DFT results

We ran G0W0+BSE on magnesium orthosilicate in No. 164 (+0.5% biaxial strain in the (0001) plane) and found that its binding energy of the lowest direct exciton is 0.767 eV and its refractive index at 589 nm with excitons is 1.668. As measured, unstrained Mg2SiO4 (forsterite) has a refractive index of 1.67 (at 589 nm, single value for birefringent crystal).